| Crystal | Symmetry | System | Method | Remark | Result |
|---|---|---|---|---|---|
| bare (101̄0) face of AlN | - | Si atom (bonded to 3 H and N) of intact adsorbed SiH3(NiPr2), coverage 1.08 per nm² | HSE06 ΔSCF on r2SCAN+rVV10 geometries | its lab check passed, but had no case like this; at best metastable, as a reacted form is lower | core-level Si 2p3/2 binding energy (from the vacuum level of the adsorbate-free surface, calibrated to one measured line) 106.96 eV |
| bixbyite In₂O₃ | Ia3̄ | aluminum substitutional on indium paired with a magnesium substitutional on indium (AlIn–MgIn), charge 0, spin 1/2, on the In site with 6 O at a mean 2.18 Å and the In site with 6 O at a mean 2.19 Å, about C1 symmetry, nucleus: In with 6 O at 2.13 to 2.35 Å, 2.35 Å from the atom with the most spin | HSE06 | a lower, rearranged state exists; the isotropic part lacks core polarization | principal ¹¹⁵In hyperfine value (smallest in size) -34.4 MHz; principal ¹¹⁵In hyperfine value (middle in size) -36.1 MHz; principal ¹¹⁵In hyperfine value (largest in size) -41.2 MHz |